Simulation summary

Compound & Symmetry & Theory & Formation energy per atom [eV/atom] \\
\hline
CuZn₂GaTe₄ & No. 121 & GGA-PBEsol & -0.3 \\
YRh3Sn2 & P6mm & r²SCAN & -0.7 \\